- Be2 Po1 Te1 in R3m, No. 160: r²SCAN+rVV10 net moment 0.00 μB per atom